- GeO₂ (germania) (C2), Ag dopant on a Ge site (Ag_Ge) (site 2 of 3), substituted fraction x = 1/8: GGA-PBE net spin moment of the cell 1 μB, largest spin moment on one atom 0.184 μB